Simulation summary

GaVO4 (I41/amd), at 6 GPa / DFT-r2SCAN / minimum optical phonon frequency ω_min at the Γ point (imaginary modes negative) -110.4 cm-1 / average ε∞ 4.695 / static refractive index n(0) averaged over directions 2.167
In2LaNC2 (#164) / MACE-MPA-0 (machine-learned potential) / minimum optical phonon frequency ω_min at the Γ point (imaginary modes negative) -164.2 cm-1
Zn3CdSSeTe2 (Cm) / DFT (LDA) / minimum optical phonon frequency ω_min at the Γ point (imaginary modes negative) 54.65 cm-1
GaPt5P (#123) / DFT-r2SCAN / minimum optical phonon frequency ω_min at the Γ point (imaginary modes negative) 57.62 cm-1
BaSr3Ag4Sb4 (C2/m) / PET-OMat-S (machine-learned potential) / minimum optical phonon frequency ω_min at the Γ point (imaginary modes negative) 29.41 cm-1
Hg4Cd2STe5 (#156), +1.5% strain along the [1-100] axis, no transverse cell relaxation / Stillinger-Weber (force field) / minimum optical phonon frequency ω_min at the Γ point (imaginary modes negative) 20.59 cm-1
WNa3O3F3 (#146) / PET-MAD-S 1.6 (machine-learned potential) / minimum optical phonon frequency ω_min at the Γ point (imaginary modes negative) 131.4 cm-1
BiZnHf (#139), fixed TiZnBi cell / PET-OMat-S (machine-learned potential) / minimum optical phonon frequency ω_min at the Γ point (imaginary modes negative) 62.37 cm-1